Simulation summary

Task: estimate the r2SCAN on HSE06 geometries result for Hg on Si's site in 4H-SiC [P63mc] (4H polytype, charge +1, spin 3/2, on the hexagonal site of Si, about C3v symmetry, nucleus: Si with 4 C at 1.86 to 1.89 Å, 1.86 Å from the atom with the most spin, mean of 6 alike) (remark: the isotropic part lacks core polarization).
Answer: Fermi-contact hyperfine coupling a for silicon-29 6.51 MHz and anisotropic HF interaction constant b for ²⁹Si (defined by A∥ = a + 2b) -0.36 MHz